formula & space group & case & method & remark & result \\
\hline
SrBa$_3$Si$_8$ & Cmmm & (001)-plane biaxial strain: +1.6% & PET-OMAD-S (machine-learned potential) & - & volume per atom 24.5 Å3/atom \\
L10 GaTi & - & +2.4% strain applied along the [001] axis & PBEsol & - & electronic density of states near the Fermi level (within about 0.2 eV) 0.715 states/eV per atom; mean magnitude of the group velocity on the Fermi surface 4.153 10⁵ m/s; E(ε) − E(0) 3.423 meV/atom; uniaxial normal stress (compression negative) 3.284 GPa \\
NiMnK$_2$O$_3$ & P2$_1$2$_1$2$_1$ & - & PBE+U & - & net magnetic moment μ 1.00 μB/atom \\
Sc2LuAlO6 & R3 & - & LDA & - & calculated E$_g$^dir 4.522 eV \\
actinium chloride & P6$_3$/m & constrained to the AcBr$_3$ lattice & PBEsol & - & static dielectric constant 10.2 \\
NbWS$_2$Se$_2$ & P$\bar{6}$m2 & - & PBE+D3(BJ) & - & electronic density of states near the Fermi level (within about 0.2 eV) 0.472 states/eV per atom \\
SnPbAsF & Amm2 & constrained to the PbSnPF lattice & LDA & - & electronic density of states near the Fermi level (within about 0.2 eV) 0.336 states/eV per atom; mean magnitude of the group velocity on the Fermi surface 6.237 10⁵ m/s \\
Sc2GaN3 & Immm & - & PBEsol & doubtful: it includes the strain energy of another functional's geometry & ΔE$_f$ -1.39 eV/atom \\
MoWTe$_4$ & - & freestanding sheet, +1% in-plane biaxial strain & r2SCAN & - & ionization energy 4.95 eV \\
chromium antimony trisulfide & - & freestanding sheet, +2.4% in-plane biaxial strain & PBEsol & doubtful & vacuum work function 4.99 eV \\
VSeTe & - & freestanding sheet, uniaxial strain of +1% parallel to the shortest primitive vector & PBEsol & - & ionization energy 5.32 eV \\
PZT 50/50 & Pmm2 & initialized in orthorhombic Pmm2 & PBEsol & - & ΔE$_f$ -2.48 eV/atom \\
indium phosphide & P6$_3$/mmc & - & PBEsol & doubtful: it includes the strain energy of another functional's geometry & energy relative to wurtzite 237.0 meV/atom \\
Sc3AlN4 & R-3m & -2.4% uniaxial strain along [0001] & PBEsol & - & a-axis length 3.114 angstrom; c 58.97 angstrom; density 4.383 g cm⁻³; average nearest-neighbor distance ⟨d$_{NN}$⟩ 2.166 angstrom; shortest Al nearest-neighbour distance 2.105 angstrom; longest Al–neighbour distance in the first coordination sphere 2.107 angstrom \\
Zn$_2$HgCdS$_4$ & P3m1 & (0001)-plane biaxial strain: -3% & PBE & - & calculated E$_g$^dir 0.579 eV \\
Pb$_2$SeTe & C2/m & P2/m-type order, 50% pairs of dissimilar atoms & PET-MAD-S 1.6 (machine-learned potential) & - & total-energy difference E − E(ordered R$\bar{3}$m) -0.007 meV/atom \\
MgAlCH & P4/mmm & -0.75% uniaxial strain along [110] & RPBE & - & electronic density of states near the Fermi level (within about 0.2 eV) 0.113 states/eV per atom; E(ε) − E(0) 0.277 meV/atom; uniaxial normal stress (compression negative) -1.167 GPa \\
PTaC2 & P3m1 & - & LDA & - & volume per atom 12.8 Å3/atom \\
Cu$_3$AgCo$_4$ & I4/mmm & +0.8% strain applied along the [001] axis & PBE & doubtful & average transverse strain -0.275 % \\
Li$_2$HCl & R$\bar{3}$m & +2% strain applied along the [1$\bar{1}$00] axis & PBEsol & - & a-axis length 3.371 angstrom; c 15.91 angstrom; density 1.625 g cm⁻³; average nearest-neighbor distance ⟨d$_{NN}$⟩ 2.272 angstrom; shortest H nearest-neighbour distance 2.216 angstrom; longest H–neighbour distance in the first coordination sphere 2.327 angstrom \\
CdNa$_2$Se$_2$ & Ibam & - & PBEsol & - & ΔE$_f$ -0.85 eV/atom \\
Hg$_4$Ni & Im$\bar{3}$m & - & PET-OMat-S (machine-learned potential) & - & lowest zone-centre optic mode frequency (negative when imaginary) 21.90 cm^-1 \\
Ti$_2$WHfO$_8$ & Pm & (001)-plane biaxial strain: +0.5% & SevenNet-0 (machine-learned potential) & - & volume per atom 11.7 Å3/atom \\
BST50 & P4mm & (110)-plane biaxial strain: +1% & rigid-ion Morse (force field) & doubtful & E(ε) − E(0) 2.646 meV/atom; mean in-plane stress σ$_∥$ (positive = tensile) 3.360 GPa \\
GaIn$_3$P$_4$ & P$\bar{4}$3m & - & r2SCAN & - & volume per atom 24.3 Å3/atom \\
CdHgW2O8 & P2 & - & PBEsol & doubtful & average electron effective mass 1.41 m0 \\
ZrSi$_2$CGe$_2$ & P3m1 & - & PBEsol & - & electronic density of states near the Fermi level (within about 0.2 eV) 0.471 states/eV per atom \\
In$_2$ScYN$_4$ & Fmmm & - & LDA & - & average electron effective mass 0.19 m0 \\
Ga$_2$Sc$_5$N$_7$ & C2/m & - & SevenNet-l3i5 (machine-learned potential) & without LO-TO splitting & highest phonon wavenumber at q = 0 (without LO–TO splitting) 650 cm^-1 \\
Ta2Se5 & Pmm2 & - & PBE & - & electronic density of states near the Fermi level (within about 0.4 eV) 0.418 states/eV per atom \\
Co2HfPt2 & I4/mmm & - & MACE-MPA-0 (machine-learned potential) & - & ΔE$_f$ -0.40 eV/atom \\
Sb2Se3 & - & sheet & PBE & - & CBM depth below vacuum 4.96 eV \\